DFT results

According to r²SCAN, tetragonal FeMo2Pt9 (P4/mmm, tetragonal) has a volume of 15.2 Å³/atom.
At the MN15-L level, monoclinic C4H7BrINTe2 (Cc, monoclinic) shows a calculated band gap of 2.22 eV.
According to r2SCAN+rVV10, Na2O (R-3m) (remark: doubtful: it includes the strain energy of another functional's geometry) has a formation energy of -1.33 eV/atom. In the lab, Na2O (C1 type, Fm-3m) shows a formation enthalpy of -430.6 kJ/mol (298 K).
According to evGW0@PBEsol, orthorhombic Br3IMgRb2 (Immm, orthorhombic) (at 3 GPa) has a calculated smallest direct gap of 6.431 eV.
According to MACE-MPA-0 (machine-learned potential), ScAgS2O8 (C2/m) (remark: without LO-TO splitting) has a highest zone-center phonon of 1161 cm-1.
At the PBEsol level, hexagonal Ni7Re (P-6m2, hexagonal) shows a density of states within about 0.2 eV of the Fermi level of 1.435 states/eV per atom.
According to MACE-MPA-0 (machine-learned potential), monoclinic Co2NbTa (P21/m, monoclinic) has a shear modulus (Hill average) of 57.41 GPa, a Young's modulus (Hill average) of 158.1 GPa, a Poisson's ratio (Hill average) of 0.377, a longitudinal speed of sound in a polycrystal of 5.062 km/s, a transverse speed of sound in a polycrystal of 2.250 km/s and an elastic Debye temperature of 311.1 K.
According to PBEsol+SOC, tetragonal Fe2Ni9Pb (P4/mmm, tetragonal) has a magnetic moment of 0.85 μB/atom.
At the HSEsol level, orthorhombic AlAsGaN (Pmm2, orthorhombic) (Pmm2 order with 22% unlike pairs) (remark: doubtful: it includes the strain energy of another functional's geometry) shows an energy relative to the Pmm2 order with 44% unlike pairs of 1.716 meV/atom.
At the PBEsol level, rhombohedral Ge5Sn2Te7 (R-3m, rhombohedral) (+2% uniaxial strain along [0001]) shows an energy relative to the unstrained cell of 1.877 meV/atom and a uniaxial stress, positive in tension of 1.098 GPa.
At the MACE-MPA-0 (machine-learned potential) level, Ba4Pt (Pm-3m) shows a longitudinal speed of sound in a polycrystal of 2.549 km/s, a transverse speed of sound in a polycrystal of 1.395 km/s and an elastic Debye temperature of 123.2 K.
At the r²SCAN level, monoclinic AsCuSe4 (C2/m, monoclinic) (+5.4% shear strain between [100] and [010]) shows a calculated band gap of 0.00 eV.
At the PBEsol level, cubic C4TaTi3 (Pm-3m, cubic) shows a calculated band gap of 0.00 eV.
At the r²SCAN level, Mg3TeSe2 (Immm) shows a volume of 22.4 Å³/atom.
At the Stillinger-Weber (force field) level, cubic zinc monosulfide shows an energy relative to the wurtzite structure of 0.000 meV/atom.
At the HSE06 level, tetragonal CuFeIr6 (P4/mmm, tetragonal) (-1.2% uniaxial strain along [110]) shows a magnetic moment of 0.75 μB/atom.
At the HISS level, Fe6Cu3PdNi2 (P4/mmm) (-1.5% biaxial strain in the (001) plane) shows a calculated band gap of 0.00 eV.
At the PET-MAD-S 1.6 (machine-learned potential) level, tetragonal Cu3GaPd4 (I4/mmm, tetragonal) shows an elastic constant C44 of 84.75 GPa, a Poisson's ratio (Hill average) of 0.378, a longitudinal speed of sound in a polycrystal of 4.259 km/s, a transverse speed of sound in a polycrystal of 1.888 km/s and an elastic Debye temperature of 266.8 K.
At the r²SCAN level, monoclinic C12H12O4 (C2/m, monoclinic) (at 4.5 GPa) (remark: doubtful) shows a hole mass (harmonic mean over directions) of 1.390 m_e.
At the PBEsol level, beta-USi2 (P6/mmm) (+1% biaxial strain in the (10-10) plane) shows a lowest optical phonon at the zone centre (negative if imaginary) of 178.2 cm⁻¹.
At the DD-r2SCANH level, cubic CdF3Na (Pm-3m, cubic) shows a calculated smallest direct gap of 9.809 eV and a median energy of the optical transitions of 17.87 eV.
At the r²SCAN level, MnMoIr6 (P-6m2) (spins parallel) shows a magnetic moment of 0.34 μB/atom.
According to r2SCAN+D4, triclinic C11H13ClN2O (P-1, triclinic) (+1.5% uniaxial strain along [100]) (remark: doubtful) has an electron effective mass of 5.20 m_e.
At the r2SCANh level, orthorhombic HfGeO4 (hafnium germanate) (Cmmm, orthorhombic) shows a calculated band gap of 3.20 eV.
According to r²SCAN, hexagonal Al2CMo2 (P63/mmc, hexagonal) has a density of 5.898 g/cm³, a mean distance to the nearest neighbour of 2.310 Å, a lattice constant a of 3.008 Å, a lattice constant c of 18.53 Å and a mean distance from the Al site to its 10 nearest neighbours of 2.887 Å.
According to BEEF-vdW, rhombohedral Cl6CoNi (R-3m, rhombohedral) has a magnetic moment of 0.12 μB/atom.
At the PET-OMat-S+D3(BJ) (machine-learned potential) level, Se2I (C2/m) shows a bulk modulus of 19 GPa.
At the SevenNet-0 (machine-learned potential) level, tetragonal IrRu7 (I4/mmm, tetragonal) shows a lowest optical phonon at the zone centre (negative if imaginary) of -130.0 cm⁻¹.
According to HSE06, tetragonal FeGa3 (iron trigallide) (P42/mnm, tetragonal) (+1.5% uniaxial strain along [100], other dimensions held) has a calculated smallest direct gap of 1.537 eV, an energy relative to the unstrained cell of 2.199 meV/atom and a uniaxial stress, positive in tension of 3.316 GPa.
According to r²SCAN, TiCo2RuSi5 (P3m1) has a volume of 13.9 Å³/atom.
According to BEEF-vdW, monoclinic AsHgP (C2, monoclinic) (remark: doubtful: it includes the strain energy of another functional's geometry) has a formation energy of 0.22 eV/atom.
According to r²SCAN, orthorhombic SrRuO3 (monostrontium ruthenate) (Imma, orthorhombic) (+2% biaxial strain in the (010) plane) has a lattice constant a of 5.645 Å, a lattice constant b of 7.735 Å, a lattice constant c of 5.743 Å, a density of 6.269 g/cm³, a mean distance to the nearest neighbour of 2.103 Å and a shortest distance from Ru to its first shell of neighbours of 1.969 Å. In the lab, unstrained SrRuO3 (orthorhombic perovskite, Pnma) shows a density of 6.518 g/cm³.